PtK2I3Br (Amm2, No. 38) was studied in DFT (LDA), where its formation energy from the elements equals -1.32 eV per atom.

Al2Ti5C3 MAX phase was studied in MACE-MPA-0 (machine-learned potential), where its formation energy from the elements equals -0.79 eV per atom.